compound	symmetry	case	functional	remark	result
bare In0.5Ga0.5As(110)	-	surface As atom (bonded to Ga, and to O and Ru of the adsorbate; 1.5 Å above the adsorbate-free surface's top heavy atom) beside intact adsorbed RuO4, coverage 0.69 per nm²	HSE06 ΔSCF on r2SCAN+rVV10 geometries	its lab check passed, but had no case like this; the alloy is an ordered stand-in; its calibration, in a metal, may not carry over; a bond of the surface opens; less sure, as electrons probably drifted into a level that the hole pulls down	binding energy E_b of the arsenic 3d5/2 level with respect to the vacuum level of the surface without adsorbates (calibrated to one measured line) 47.04 eV
cubic BN	F-43m	zinc diffusing interstitially, path: the lowest for long-range travel, charge 0	HSE06	not checked against measurements	E_mig 4.12 eV; activation volume for migration (positive when the barrier increases with pressure) -1.8 Å^3; minimum ∂E_m/∂ε_biax over orientations, (001) plane, tensile strain positive -1 meV/%; rate of change of the diffusion barrier with equibiaxial tensile strain in the (001) plane, highest value over orientations 108 meV/%; smallest signed change in migration barrier per unit tensile strain over all orientations, uniaxial stress along [110] -135 meV/%; highest change in migration barrier per unit tensile strain over all orientations, uniaxial stress along [110] 240 meV/%
bare monoclinic ZrO2(-111)	-	C atom (in CH3Cl2Si; bonded to 3 H and Si) of reacted SiMeCl3 (split into CH3Cl2Si (on O and Zr) and Cl (on Zr)), coverage 0.75 per nm²	PBEsol ΔSCF on r2SCAN+rVV10 geometries	its lab check passed, but had no case like this; other products may be lower	binding energy E_b of the carbon 1s level with respect to the vacuum level of the surface without adsorbates (calibrated to one measured line) 289.99 eV
wurtzite AlN	-	Be(Al)–Zr(Al) center, charge +1, spin 1/2, about C1 symmetry, nucleus: Zr with 5 N at 2.02 to 2.90 Å, part of the defect, 3.79 Å from the atom with the most spin	HSE06	the isotropic part is numerically unsure by about 3 MHz; the isotropic part lacks core polarization	A(⁹¹Zr) principal value (smallest in magnitude) -0.11 MHz; intermediate-magnitude principal value of the ⁹¹Zr hyperfine tensor 0.46 MHz; ⁹¹Zr principal hyperfine coupling constant of largest magnitude 0.54 MHz
reaction Ni(CH2CHCH2)(Cp)* → Ni(cyclo[CCHCHCHCH])(CH2CHCH2)* + H* on Al/Ni-terminated NiAl(110) precovered with 5.3 CH3 per nm²	-	0.94 nm² cell	optB88-vdW//rev-vdW-DF2	the same calculation in rev-vdW-DF2 missed its lab check on clean surfaces' barriers	E_a from the adsorbed reactant 1.08 eV; transition-state level on the energy profile, with the gas-phase reactant as zero 0.22 eV; transition-state energy relative to that on the clean surface, both referenced to the gas phase 0.02 eV
alpha-Al2O3	R-3c	C(Al)–C(O) center, charge 0, spin 1/2, about C1 symmetry, nucleus: O with 1 C at 1.36 Å and 3 Al at 1.93 to 2.23 Å, 2.36 Å from the atom with the most spin	HSE06	-	Fermi contact hyperfine coupling a_iso of ¹⁷O -15.9 MHz; axial component of the ¹⁷O hyperfine tensor, (A∥ − A_iso)/2 -5.13 MHz; ¹⁷O quadrupole coupling constant -8.80 MHz; electric field gradient asymmetry parameter 0.26; spin density integrated over the atom's Voronoi cell 0.022 electrons; net s-electron spin within the atom's projector augmented-wave sphere 0.002 electrons
Ga on As's site near the interface of Al2O3 on In0.5Ga0.5As(110)	-	5.1 Å into the In0.5Ga0.5As from interface 1, the upper (110) face of In0.5Ga0.5As against Al2O3, at a site bonded to 2 Ga + 2 In	HSE06	one site in one model; one charge is only metastable; this method missed its lab check; includes rebonding	vertical CTL from q = +1 to q = 0 with respect to the In0.5Ga0.5As VBM 0.23 eV; Franck-Condon shift in the final state of the +1 → 0 charge transition 0.33 eV; ΔQ = (Σ m_i ΔR_i²)^½ between charge states +1 and 0 9.8 amu^½ Å
argutite (GeO2)	-	Hg(Ge), charge +1, spin 1/2, about D2h symmetry, nucleus: Ge with 6 O at 1.84 to 1.92 Å, 2.96 Å from the atom with the most spin, mean of 2 alike	PBEsol on HSE06 geometries	-	nuclear quadrupole coupling constant C_Q of ⁷³Ge -19.7 MHz; spin density integrated over the atom's Voronoi cell 0.000 electrons
bare GaAs(110) surface	-	O atom (bonded to H and C) of intact adsorbed hexafluoroacetylacetone (enol), coverage 0.74 per nm²	r2SCAN on r2SCAN+rVV10 geometries	-	Bader charge on O in the ground state -1.21 e; Bader charge on O in the core-hole state, including the charge of the hole -0.99 e; adsorbate's uptake of Bader electrons in response to core ionisation (overstates the charge transfer) 0.35
bare TiN(100) surface	-	reaction SiHCl3 → SiHCl2* + Cl* (dissociative adsorption), 1.16 nm² cell	r2SCAN+rVV10	-	transition-state interatomic distance of the Si–Cl bond broken in the reaction 3.53 angstrom; lower limit of the transition-state imaginary frequency 55 cm^-1
α-cristobalite SiO2 (101) with silanol number α_OH = 4.9 nm⁻² (single silanols)	-	Ga atom (bonded to O and 2 C, and to O of the surface) of intact adsorbed GaMe2(OiPr), coverage 0.61 per nm²	PBEsol ΔSCF on r2SCAN+rVV10 geometries	its lab check passed, but had no case like this; its calibration, in a metal, may not carry over	binding energy E_b of the gallium 2p3/2 level with respect to the vacuum level of the surface without adsorbates (calibrated to one measured line) 1122.91 eV
bulk SrF2	Fm-3m	etch reaction SrF2(s) + NH3(g) → SrF2(NH3)(g)	HSE06-D3(BJ)//r2SCAN+rVV10	only r2SCAN+rVV10 has a lab check's verdict	energy of the overall reaction per atom removed 3.74 eV
V/Pt(100) (single adatom)	-	-	r2SCAN+rVV10	functionals disagree on its spin	closest Pt separation at the diffusion saddle point (lowest-barrier hop) 2.29 angstrom; elevation above the unadsorbed surface's outermost atom at the activated state of the easiest hop 1.73 angstrom; Bader charge at the saddle point for the most favorable hop 1.12 e; unsigned Hirshfeld spin moment of the adatom in the transition state for the easiest hop 2.22 Bohr magnetons
Al3O3N with an amorphous structure	-	reaction Al-O + NH3 → Al-NH2 + H-O of one molecule with one Al-O bond, at one 1.78 Å bond picked for a low transition state and for a low product, with the attacked Al bonded to 4 O and 1 N, and the leaving O to 3 Al at angles of 131° and 134° to the bond, before the molecule comes	r2SCAN+rVV10	a learned potential made the glass	q_Bader(attacked Al) 2.49 e; atoms-in-molecules (AIM) net charge of the leaving oxygen -1.66 e
Sb/Ru(0001) (single adatom, 1 ML H in fcc hollows)	-	-	rev-vdW-DF2	the same calculation in r2SCAN+rVV10 missed its lab check on barriers	adatom migration barrier for hopping in the most favourable direction 0.975 eV
stibnite Sb2S3	-	Ag(i)	HSE06	a lower state may be missing; a further charge may be stable; this method missed its lab check	max. stable charge state q 3 e; lowest stable defect charge state -1 e
monoclinic HfO2	-	C(O)–Y(Hf) center, charge 0, spin 1/2, on the O site with 3 Hf at a mean 2.08 Å, about C1 symmetry, nucleus: O with 3 Hf at 2.06 to 2.09 Å, 2.76 Å from the atom with the most spin	DD-PBE0 on HSE06 geometries	-	Fermi contact hyperfine coupling a_iso of ¹⁷O -12.7 MHz; axial component of the ¹⁷O hyperfine tensor, (A∥ − A_iso)/2 -4.60 MHz; ¹⁷O quadrupole coupling constant -0.92 MHz; spin density integrated over the atom's Voronoi cell 0.030 electrons
amorphous phase of In-Ga-Zn-O with 2:1:2 cation stoichiometry	-	O atom (neighbours Ga at 1.85 Å (which has 5 O), Zn at 1.97 Å (4 O), In at 2.20 Å (6 O), In at 2.58 Å (6 O)), defect-free, quenched sample 6, 1 eV broadening, energy scale calibrated to ZnO's measured peak	r2SCAN with half a core hole	such values missed their lab check; a learned potential made the glass	O K-edge absorption onset at a cross section of 0.25 Mb 531.97 eV; center of gravity of the O K-edge absorption from 528 to 548 eV 538.86 eV; position of the 1st of 3 absorption peaks at the O K edge 534.2 eV; E_peak (O K-edge XAS, 2nd of 3 peaks) 539.1 eV; O K-edge XAS peak energy E_peak (3rd of 3) 542.3 eV
Zn2SnO4 (P4122) with Cl on 6.25% of the O sites (3.1×10²¹ cm⁻³)	-	periodic array of neutral dopants, site beside 3 Zn and 1 Sn, at the undoped r2SCAN lattice, no spin-orbit coupling	r2SCAN	not checked against measurements	penetration of the Fermi level into the conduction band 1.852 eV
N_O + H near the interface of amorphous Al2O3 on amorphous InGaZnO4	-	6.5 Å into the amorphous InGaZnO4 from interface 1	HSE06	one site in one model; the passivant doesn't stay bonded at the defect	total spin magnetic moment (q = +4) 2 Bohr magnetons; maximum Hirshfeld spin moment on a single atom (N), charge state +4 0.99 Bohr magnetons
short-circuited Mo(110)/Hf0.5Zr0.5O2(001)/Mo(110) capacitor with a polar Pca2_1 film	-	8 cation planes thick, ordered alloy, bcc Mo strained to fit the film, abrupt single-domain model, polarization counted from cubic fluorite, with Zn in place of all the outermost cations and 1 O removed for each outermost cation at its top interface	PBEsol on r2SCAN+rVV10 geometries	not checked against measurements; such voltages were far off in lab checks, mostly with the wrong sign	V_bi at D = 0 (top electron barrier minus bottom) 0.58 V
the aqueous reaction S(O)2(OH)(OOH) + SiH4 → H2SO4 + SiH3(OH)	-	undissociated molecules at 1 mol/L in pure water, no explicit solvent	LC-ωPBE-D3(BJ)/SMD//B3LYP-D4	checked against only a few measurements	Gibbs free energy change for the reaction at 25 °C -438.7 kJ mol⁻¹
amorphous oxide of Ga and Zn in the atomic ratio 5:1	-	Ga atom (bonded to 4 O at 1.83 to 1.86 Å), defect-free, quenched sample 4	r2SCAN with semicore states	such values missed their lab check; a learned potential made the glass	⁷¹Ga QCC (C_Q) 9.8 MHz
Ir(111) surface with a 1/4 ML (2×2) oxygen overlayer in fcc hollow sites	-	C atom (bonded to 2 H and 2 C; one of 2 alike) of intact adsorbed (1,3-cyclohexadiene)(methylcyclopentadienyl)iridium, coverage 0.98 per nm²	r2SCAN ΔSCF on r2SCAN+rVV10 geometries	not checked against measurements; partly dissociated, with a bond stretched by over 18%; a bond of the surface opens	core-level C 1s binding-energy shift (relative to C bonded to 2 H and 2 C in gaseous Ir(MeCp)(chd), after adding the adsorbate-free surface's work function) 0.76 eV; initial-state part of the C 1s shift (relative to C bonded to 2 H and 2 C in gaseous Ir(MeCp)(chd), after adding the adsorbate-free surface's work function) 2.34 eV